The recoil ejection of SiO from the surface of Si0.5Ge0.5(100)-(2×1), with one H on each dimer atom, then modified (added O: 3.3 per nm²) (kick along the outward normal to the group SiO as a whole with ligands that it shared with its neighbours, which has 3 Si-Ge and 1 O-Si bonds to the surface and whose Si lies 3.54 Å below the highest atom, 1.22 nm² cell at 0 K, one trajectory after a recoil of 14.81 eV) was studied in r²SCAN molecular dynamics, where its magnetic moment within the SiO's atomic spheres (at 69.55 fs) equals 0.40 μB, its magnetic moment within the SiO's atomic spheres (at 80.13 fs) equals 0.36 μB, its magnetic moment within the SiO's atomic spheres (at 92.13 fs) equals 0.22 μB, its magnetic moment within the SiO's atomic spheres (at 104.11 fs) equals 0.26 μB, its magnetic moment within the SiO's atomic spheres (at 115.8 fs) equals 0.03 μB and its magnetic moment within the SiO's atomic spheres (at 127.72 fs) equals 0.01 μB.